Computed values

Q: What does OFR2 give for CuTaTi2 (P4/mmm) (remark: doubtful: it includes the strain energy of another functional's geometry)?
A: The enthalpy of formation is 0.00 eV atom⁻¹.

Q: What does HSE06 give for ScNbW4 (F-43m) (remark: doubtful: it includes the strain energy of another functional's geometry)?
A: The enthalpy of formation is 0.01 eV atom⁻¹.